LAK gives niobium tin carbide MAX phase (P6_3/mmc) (r2SCAN-optimized geometry) a product of bulk resistivity and electron mean free path for current along a, with constant mean free path of 9.93 ×10⁻¹⁶ Ω m², a resistivity–mean free path product for transport along c, constant-λ approximation of 18.6 ×10⁻¹⁶ Ω m² and a ρλ product (constant mean free path, from the direction-averaged conductivity) of 11.8 ×10⁻¹⁶ Ω m².
r2SCAN gives the V_{Si}–V_{O} center in hafnium(IV) silicate (I4_1/amd) (charge -2, atom: O with 2 Hf at 1.92 to 1.99 Å, 1.7 Å from the defect) a ground-state q_Bader(O) of -1.19 e and a Bader charge difference Δq of O (defective minus pristine crystal) of 0.29 e.
RPBE//rev-vdW-DF2 gives Rh2Si(100) (Pnma) (outer planes as cut: Rh/Si/Si/Rh at depths of 0.0/0.3/0.7/1.0 Å, axes: 5.5 × 3.9 × 7.4 Å) (remark: not checked against measurements) a workfunction of 4.51 eV.
r2SCAN on r2SCAN+rVV10 geometries gives a vacuum-separated HfO2 (110) slab containing 3 cation planes and constructed from the non-centrosymmetric orthorhombic structure (space group Pca2_1) (bulk polarization along c, pristine surfaces) (remark: not checked against measurements) a ΔE_bulk of the parent phase relative to the m-phase (P21/c) of 61.7 meV per cation.
r2SCAN predicts that Mn on Mg's site in MgO (Fm-3m) (charge +2, 3 unpaired electrons) has a distance of the manganese atom from its nominal lattice position of 0.00 Å.
ωB97M-V//ωB97X-D3(BJ) predicts that the gas-phase bond fission of FeF(CO) yielding Fe(CO) + F (remark: not checked against measurements; a ground state's spin is unsure) has a BDE(0 K) of 5.81 eV.
r2SCAN+rVV10 gives a pseudomorphic Au film on W(110) (1-monolayer film) a work function, φ of 5.02 eV, a nearest-neighbour distance between first-layer atoms and substrate W atoms of 2.86 Å, a net Bader charge per atom of the first layer of -0.31 e, an absolute value of the Hirshfeld-projected spin moment per atom, top layer of 0.00 Bohr magnetons and a d-band centre of the outermost atomic layer, referenced to the Fermi energy of -4.30 eV.
r2SCAN ΔSCF on r2SCAN+rVV10 geometries gives a C atom (bonded to 2 C and O, and to Al of the surface) of intact adsorbed acetylacetone (enol) on bare Al(111) (coverage 0.91 per nm²) (remark: not checked against measurements) a core-level C 1s binding-energy shift (relative to C bonded to O and 2 C in gaseous Hacac, 1.31, 1.38 and 1.49 Å from its heavy neighbours, after adding the adsorbate-free surface's work function) of -3.32 eV, an initial-state part of the C 1s shift (relative to C bonded to O and 2 C in gaseous Hacac, 1.31, 1.38 and 1.49 Å from its heavy neighbours, after adding the adsorbate-free surface's work function) of -0.58 eV and a final-state (screening) part of the C 1s shift (relative to C bonded to O and 2 C in gaseous Hacac, 1.31, 1.38 and 1.49 Å from its heavy neighbours, after adding the adsorbate-free surface's work function) of -2.74 eV.
HSE06-D3(BJ)//r2SCAN+rVV10 predicts that methylsilane adsorbed on dimerized Si(100)-(2×1) surface saturated with one Cl atom per dimer atom (1.18 nm² supercell) (remark: not checked against measurements) has a molecular adsorption energy, E(surface + molecule) − E(surface) − E(molecule) of -0.23 eV.
r2SCAN with HSE06 band edges predicts that S_{N} in w-aluminium nitride (remark: a further charge may be stable; this method missed its lab check) has a most positive thermodynamically stable charge state of 1 e and a lower end of the stable charge-state range of 0.00 e.
r2SCAN-D4//ωB97X-D3(BJ) gives gaseous CF3 (name: trifluoromethyl radical) an IE_ad of 9.12 eV.
r2SCAN+rVV10//rev-vdW-DF2 predicts that the reaction Ir(acac)3* → Ir(CH3C(O)CHC(CH2)O)(acac)2* + H* on Al/Ir-terminated IrAl(110) (acac: acetylacetonate) (remark: this method puts whole depositions too far uphill) has an energy change of the surface reaction, each species adsorbed on its own of -2.14 eV.